VSn2NbS8 [P2/m], Te substituting for S (site 2 of 4), 1 in 16; MS-B86bl; density of states within about 0.4 eV of the Fermi energy 0.182 states/eV per atom; spin polarisation of the electronic states near the Fermi level 63.60 %; total spin magnetic moment of the cell 3.974 μB; maximum site-projected spin moment 1.710 μB
Ge3MoSiW [Cm], (0 1 0) face, 8.2 Å slab; hybrid DFT (HSE06); computed band-gap energy 0.00 eV
BCo2 [I4/mcm], substitutional tantalum on the cobalt site (Ta_Co), 1 out of 16; PBEsol+DMFT; long-time d-shell moment in the paramagnet (maximum over sites) 0.633 μB; largest instantaneous d-shell moment m_inst 1.555 μB
MgSe4V2 [C2/m], (0 1 0) face, 6.8 Å slab; DFT (r2SCAN); electron affinity (EA) 4.72 eV
Fr2NaAsBr6 [Fm-3m], (110) surface, 15.6 Å film; DFT (r2SCAN); surface formation energy 0.16 J/m^2
Cd7HgS7Se [Cm], neutral vacant cadmium site (Va_Cd) (site 2 of 5), 32-atom supercell; hybrid DFT (HSE06) (remark: doubtful: the moment doesn't fit the electron count, so bands are partly filled on this k-mesh); computed widest DOS gap near the Fermi level EF 1.422 eV; computed HOMO-LUMO gap 0.000 eV; total spin magnetic moment of the cell 1 μB; maximum site-projected spin moment 0.333 μB
AuBaGe2Pd [Cmme], substitutional strontium on the barium site (Sr_Ba), 1 out of 6; DFT (PBEsol); density of states within about 0.4 eV of the Fermi energy 0.492 states/eV per atom
Al2HfTi [P4/mmm], neutral antisite titanium on the hafnium sublattice (Ti_Hf), 32-atom supercell; DFT (r2SCAN); mean outward relaxation of the nearest neighbours around the defect -0.033 angstrom; maximum change in position of a host atom 0.037 angstrom
Hg5S2Te3 [I-4m2], (1 0 0) face, 8.9 Å slab; DFT-LDA (remark: doubtful: the cells may differ in a second way, such as a distortion that only some of them made, so their differences needn't come from the stated change); electron affinity (EA) 4.91 eV
Cu5Mo [P4/mmm], (1 1 0) face, 9.0 Å slab; MACE-MPA-0 (machine-learned potential); surface formation energy 1.60 J/m^2
Cu3Si2Sr [P63/mmc], (10-10) face, 3.5 Å slab; vdW-DF-cx; density of states within about 0.2 eV of the Fermi energy 0.242 states/eV per atom
HfPtPd2 [P4/mmm]; PET-OMAD-S (machine-learned potential); cell volume per atom 15.6 Å³/atom